Li$_{2}$Ni$_{3}$Co$_{3}$TiO$_{9}$ (#157)
functional: r²SCAN
largest atomic moment: 2.51 μB
magnetisation: 0.22 T
lead of parallel spins over the best other order: -73 meV per magnetic atom

Sc-Fe-Co-Al compound Sc$_{3}$FeCo$_{8}$Al$_{4}$ (#139)
functional: GGA-PBEsol
largest atomic moment: 2.63 μB
magnetisation: 0.29 T
size of the spin polarisation at Fermi level: 96 %
lead of parallel spins over the best other order: 59 meV per magnetic atom

Mn$_{2}$GeO$_{6}$ (#136)
functional: HSE
largest atomic moment: 2.55 μB
magnetisation: 0.00 T
lead of parallel spins over the best other order: -18 meV per magnetic atom

CmVO$_{4}$ (#88)
functional: r2SCAN+U
largest atomic moment: 6.49 μB
magnetisation: 0.00 T
lead of parallel spins over the best other order: -7 meV per magnetic atom